Simulation summary

| formula | symmetry | case | method | heat of solution of F on C's site [eV] | heat of solution of F on C's site at saturation [eV] | change of volume by one atom of F on C's site [Å³] |
|---|---|---|---|---|---|---|
| C5Nb5Zr | C2/m | fluorine dissolved at low concentration | GGA-PBEsol | -3.48 | 1.03 | 3.6 |
| CGaTi2 MAX phase | P6_3/mmc | fluorine dissolved at low concentration | r2SCAN meta-GGA | -3.17 | 1.57 | -1.0 |
| TiV2C | Cmcm | dilute F solute | r2SCAN meta-GGA | -1.66 | 3.15 | 4.5 |
| C4Hf5Ta | C2/m | fluorine dissolved at low concentration | DFT-LDA | -3.95 | 1.04 | 2.5 |